Calculated properties

Compound; Space group; System; Theory; Result; experimental value
SrCr2SiO6; Cc; -; PBE+U; largest spin moment on one atom 2.980 μB; -
MnCoF4; P-4m2; -; r2SCAN meta-GGA; largest spin moment on one atom 4.630 μB; -
Cs2AuMnCl6; P-3m1; at 8 GPa; HSEsol; largest spin moment on one atom 4.359 μB; -
V3MnAu4O12; Cm; -; PBE+U; largest spin moment on one atom 4.250 μB; -
Y2Mn5Fe6Co6; R-3m; -; DFT (PBE); largest spin moment on one atom 1.960 μB; -
FeNbO4; F222; -; r²SCAN+rVV10; largest spin moment on one atom 3.987 μB; -
V6Ag6Zn; R-3m; -; DFT (PBE); largest spin moment on one atom 2.450 μB; -
Nb3NiAl2C; Fd-3m; -; DFT (PBE); largest spin moment on one atom 0.000 μB; -
Li2VO3; Cc; spins alternating (100) planes; PBE+U; largest spin moment on one atom 0.992 μB; -
MnFePtCo5; Pmmm; -2.4% [001] uniaxial strain; DFT (PBEsol); "largest spin moment on one atom 2.515 μB; energy relative to the unstrained cell 6.202 meV/atom; uniaxial stress, positive in tension -7.254 GPa"; -
CrNb3S6; P6322; (0001)-layered antiferromagnetic order; DFT (PBEsol); "largest spin moment on one atom 2.441 μB; energy relative to the ferromagnetic start 32.98 meV per Cr atom"; -
RbVBr3; P63/mmc; -; r2SCAN meta-GGA; largest spin moment on one atom 2.601 μB; ordered moment 1.53 μB (for V, neutron diffraction)